Calculated properties

| Formula | Symmetry | Method | E_f [eV atom⁻¹] |
|---|---|---|---|
| MgBe2Zn2Te5 | R3m | r2SCAN meta-GGA | -0.57 |